Task: estimate the r2SCAN meta-GGA result for Na3SeO4F in I4/mcm.
Answer: volumetric mass density 3.364 g/cm3, average distance from each atom to its closest neighbor 1.986 angstrom, a 6.469 angstrom, c-axis length 10.90 angstrom and average distance from the Na site to its first coordination shell 2.529 angstrom

Q: What does r2SCAN meta-GGA give for MoW₄Nb₂Ta in R-3m, rhombohedral?
A: The formation energy is -0.1 eV/atom.

Task: estimate the HSE06 hybrid DFT result for Hg₃Zn₂SSe₄ in R3m, rhombohedral.
Answer: calculated band gap 0.5 eV

Q: What does r2SCAN meta-GGA give for Pb3Be3S2Se4 in Cm?
A: The a is 15.21 angstrom, the cell parameter along the b axis is 3.840 angstrom, the c-axis length is 10.34 angstrom, the volumetric mass density is 5.659 g/cm3, the average distance from each atom to its closest neighbor is 2.335 angstrom and the lattice parameter β (conventional cell) is 91.06 degrees.

Q: What does TPSS give for Al₂Ga₂NP₃ in Cm, monoclinic?
A: The calculated smallest valence-to-conduction band gap at the same k-point is 0.525 eV.

Task: estimate the BLYP+D3(BJ) result for Zn₃Hg₃CdTe₇ in R3m, rhombohedral ((0001) in-plane biaxial strain of +2.4%) (remark: doubtful: the gap is so narrow that the bands may be crossed or inverted).
Answer: calculated band gap 0.1 eV

Task: estimate the r²SCAN+rVV10 result for C₂₂H₁₂Te₄ in P-1, triclinic (remark: doubtful).
Answer: hole conductivity effective mass (directional harmonic mean) 2.528 m_0

Task: estimate the HSE06 hybrid DFT result for Cu₉Au₂PtNi₃ in Cm, monoclinic.
Answer: DOS near EF (about ±0.4 eV) 0.251 states/eV per atom, spin polarisation of the electronic states near the Fermi level -6.96 % and highest spin moment of any atom 0.950 μ_B

Q: What does SevenNet-0 (machine-learned potential) give for NaLaTi2O6 in P4/mmm?
A: The cell volume per atom is 12 Å³/atom.

Q: What does DFT (PBEsol) give for ordered Si₂.₅Sn₁.₅C in Cm, monoclinic (+1% uniaxial deformation along [010])?
A: The cell volume per atom is 19 Å³/atom.

Q: What does r2SCAN meta-GGA give for MgSiN2 in Cm (remark: doubtful)?
A: The hole conductivity effective mass (directional harmonic mean) is 1.311 m_0.

Task: estimate the PET-OMAD-S (machine-learned potential) result for Al₃GaSbAs₃ in P3m1, trigonal.
Answer: Voigt–Reuss–Hill shear modulus 30.95 GPa, Hill Young's modulus EH 79.29 GPa, C11 101.1 GPa, C12 42.45 GPa, C13 32.88 GPa and C33 125.5 GPa

Q: What does DFT (PBEsol) give for Al₂W₅C₃ in R-3m, rhombohedral?
A: The cell volume per atom is 13 Å³/atom.

Q: What does HSE06 hybrid DFT give for Nb4CN3 in Cmmm (remark: doubtful: it includes the strain energy of another functional's geometry)?
A: The formation energy is -1.0 eV/atom.

Task: estimate the r2SCAN meta-GGA result for Ag4Zn3 in I4/mmm.
Answer: cell volume per atom 16 Å³/atom

Task: estimate the SevenNet-0 (machine-learned potential) result for Ni₉LuLa₂ in R-3m, rhombohedral.
Answer: B0 120 GPa